First-principles data

HSE06+D3(BJ) gives orthorhombic IrMnO4 (No. 26) (remark: doubtful) a largest atomic spin magnetic moment of 3.255 μB.

SCAN+rVV10 gives trigonal Al10WTi (No. 149) (+1% biaxial strain parallel to (0001)) (remark: doubtful) a largest atomic spin magnetic moment of 0.733 μB.